{"formula": "TiSiO4", "sg": "P2, #3", "xc": "GGA-PBEsol", "calculated minimum direct energy gap [eV]": 3.640}
{"formula": "ScGaO3", "sg": "Cm, #8", "xc": "r2SCAN+D3(BJ)", "volume [A^3/atom]": 11.1}
{"formula": "Ta3Nb2VN6", "sg": "Pm, #6", "case": "-3% biaxial strain parallel to (100), zero out-of-plane strain", "xc": "GGA-PBE", "average nearest-neighbor distance ⟨dNN⟩ [Å]": 2.129, "shortest Nb–neighbor distance in the first coordination shell [Å]": 2.134, "maximum first-shell bond length around niobium [Å]": 2.286}
{"formula": "LuScO2I2", "sg": "P4mm, #99", "xc": "PBE+D3(BJ)", "remark": "without LO-TO splitting", "top zone-centre optical mode [cm-1]": 547}